Computed values

| formula | system | method | remark | quadrupole coupling C_Q of ⁶⁷Zn [MHz] |
|---|---|---|---|---|
| amorphous ternary oxide containing gallium and zinc in a mole ratio of 1 to 2 | Zn atom (bonded to 5 O; to 4 O without the defect; 2.61 Å from the defect) at interstitial H (charge +1; as a hydroxyl; nearest metals Ga at 2.4 Å, Zn at 2.5 Å, Zn at 2.6 Å, Zn at 2.8 Å and Ga at 2.9 Å) | HSE06 on r²SCAN geometries | such values missed their lab check; a learned potential made the glass; includes a lasting rearrangement of the glass; the sign means little, as η is near 1 | 21.4 |